{"formula": "unsupported 6-cation-layer HfO2 (001) slab cleaved from the monoclinic P21/c phase", "case": "2×1 cell, bare, doped with 2 Y for Hf and 1 O vacancy per 53 Å² cell, dopants in the outermost cation layer", "xc": "r²SCAN+rVV10", "remark": "not checked against measurements", "solution energy (taking up bixbyite Y2O3 and giving off monoclinic HfO2) [eV per Y]": -0.300, "change on doping in the vacuum-level step (face near the dopants minus far face) [eV]": -0.71}
{"formula": "isolated slab of 8 cation layers cleaved from bulk α-Al2O3 (corundum, R-3c) along the (01-12) plane", "case": "indexed on a 4.8 × 4.8 × 13.0 Å cell, 2×2 cell, bare, doped with 1 Y for Al per 97 Å² cell, dopants in the outermost cation layer", "xc": "r²SCAN+rVV10", "remark": "not checked against measurements", "solution energy (taking up bixbyite Y2O3 and giving off corundum) [eV per Y]": -0.006, "change on doping in the vacuum-level step (face near the dopants minus far face) [eV]": -0.96}